compound & space group & case & method & N(E) within ~0.2 eV of E_F [states/eV per atom] & avg. Fermi velocity v_F [10⁵ m/s] & arithmetic mean of the Voigt and Reuss shear moduli [GPa] & aggregate Young's modulus Y (VRH) [GPa] & single-crystal elastic constant C11 [GPa] & single-crystal elastic constant C12 [GPa] \\
\hline
trigonal NbS₂ & P3̄m1, No. 164 & at the lattice parameters of PtS₂ & PBE+D3(BJ) & 0.899 & 3.191 & 40.99 & 107.5 & 131.0 & 46.60 \\